Computed values

| compound | space group | functional | maximum local magnetic moment [μ_B] | saturation magnetization [T] | lowest energy among non-FM spin configurations, referenced to FM [meV per magnetic atom] |
|---|---|---|---|---|---|
| Co3PdO6 | P2/m, No. 10 | r²SCAN | 2.51 | 0.12 | -39 |